Within ωB97M-V/SMD//B3LYP-D4 with no outer waters, [Ga(C3H2O4)3]3- in aqueous media (octahedral, singlet, ligand bound by 6 carboxyl O; ligand, in any protonation state: malonate) is found to have a HOMO energy of -9.764 eV, a lowest virtual orbital energy εL (possibly a diffuse state) of 0.882 eV, an implicit-solvent free energy of solvation of -1391.5 kJ/mol and a dipole moment (origin at the center of mass) of 4.54 D.
Within r²SCAN+rVV10, a surface O atom (bonded to 3 Al; accepting an H bond from O; 2.3 Å below the adsorbate-free surface's top heavy atom) beside intact adsorbed acetic acid on hydroxylated α-Al2O3(0001), with 5.1 terminal OH and 5.1 bridging OH per nm² (coverage 0.73 per nm²) (remark: a bond of the surface opens) is found to have a length of the shortest oxygen–aluminum bond of 1.77 Å, a distance from O to its farthest bonded Al neighbor of 1.91 Å and a r(H···A) as hydrogen-bond acceptor from O–H of 1.58 Å.
Within LAK on r²SCAN geometries, diamond (Fd-3m) with Sb on 1.56% of the C sites (2.8×10²¹ cm⁻³) (periodic array of neutral dopants, at the undoped r2SCAN lattice, no spin-orbit coupling) (remark: not checked against measurements) is found to have a dopant-induced shift of the lowest CBM sublevel of -0.326 eV, a spectral weight of the lowest level of the split conduction band edge of 48 %, an energy shift on doping of the second-lowest component of the split conduction band minimum of -0.064 eV and an unfolded spectral weight of the second-lowest component of the split conduction band minimum of 46 %.
Within optB88-vdW//rev-vdW-DF2, the elementary step *CH3CH2I → *C2H5 + *I on Ir(111) in the presence of 1.9 adsorbed MeCp per nm² (1.61 nm² cell) (remark: the same calculation in rev-vdW-DF2 missed its lab check on clean surfaces' barriers; the clean surface's cell may differ in width; further bonds break past the saddle) is found to have a change in apparent activation energy relative to the clean surface, both measured from the gas phase of 0.32 eV.
An O atom (neighbours Ga at 1.82 Å (which has 4 O), Zn at 1.99 Å (3 O), In at 2.11 Å (5 O); 3.1 Å from the defect) at an O vacancy with one H 2.5 Å away (charge 0; as H on metal; the missing O was bonded to 1 Ga and 2 Zn; the metals nearest to the vacant site are Ga at 1.7 Å, Zn at 1.8 Å, Zn at 2.2 Å, Ga at 3.5 Å and Zn at 3.6 Å) in a-InGaZnO4 (low density, 5.24 g/cc) was studied in HSE06 on r²SCAN geometries (remark: a learned potential made the glass; this form is never the stable one in HSE06), where its spin-up minus spin-down s-electron count in the atomic PAW sphere equals 0.005 electrons and its p-electron spin moment of the atom within its PAW sphere equals 0.044 electrons.
The etch step (*Ge)2(*GeBr)GeBr + HCl(g) → (*Ge)2GeBrCl + *GeHBr (HCl breaking the Ge-Ge dimer bond) on Ge(100)-(2×1), with one Br on each dimer atom (1.28 nm² cell) was studied in r²SCAN+rVV10, where its Ge-Cl distance at the transition state (a bond that the reaction forms) equals 2.50 Å, its Ge-H distance at the transition state (a bond that the reaction forms) equals 1.86 Å, its chlorine–hydrogen separation in the transition state for the bond that breaks equals 1.47 Å, its TS bond distance of the Ge–Ge bond cleaved in the reaction equals 3.05 Å and its TS imaginary frequency (lower bound) equals 636 cm^-1.
the reaction of HF with SiF3–NHCH3 (model compound for SiCN) that cleaves the Si–N linkage in aqueous solution (3 further explicit waters, etchant at 1 mol/L, associative path) was studied in ωB97M-V/SMD//B3LYP-D4 (remark: this method missed its lab check; the change with temperature is unreliable; ωB97M-V's Si-N barriers are far below those from measured etch rates), where its effective activation Gibbs energy at 80 °C (maximum rise above the lowest preceding minimum, reactants included) equals 78.5 kJ/mol and its log10 of the reaction rate per bond in 1/s from the Eyring equation at 80 °C with 1 M etchant equals 1.3.
An ordered alloy with B substituting for 1 of 8 Ga atoms in GaAs (F-43m, No. 216) (neutral Ga7BAs8 cell of symmetry F-43m, in tension along [111], other stresses relaxed) was studied in RPBE (remark: the structure may change to another form before the highest stress), where its true stress in tension at 17.3% strain equals 7.97 GPa, its true stress in tension at 18.8% strain equals 7.89 GPa and its true stress in tension at 21.2% strain equals 7.40 GPa.